Ra2LaOsO6 (Fm-3m), +1% biaxial strain in the (001) plane by DFT-PBEsol -> magnetization M 0.29 μ_B/atom